Calculated properties

At the ωB97M-V//ωB97X-D3(BJ) level, the gas-phase oxygen transfer Rh(acac)(cod) + N2O → RhO(acac)(cod) + N2 (acac: acetylacetonate, cod: 1,5-cyclooctadiene) (remark: this method missed its lab check on transition metals' reaction enthalpies) shows a ΔrH(298 K) of 23.1 kJ/mol, a ΔG_rxn (100 °C, 1 bar) of 10.3 kJ/mol, a ΔG_rxn (200 °C, 1 bar) of 7.2 kJ/mol, a ΔG_rxn (300 °C, 1 bar) of 4.0 kJ/mol and a ΔG_rxn (400 °C, 1 bar) of 0.8 kJ/mol.